At the SCAN level, GaAlSbAs (space group I212121, no. 24) (remark: doubtful: it includes the strain energy of another functional's geometry) shows an energy of mixing from GaAlSb2 and GaAlAs2 in the P-4m2 structure of 17.35 meV/atom.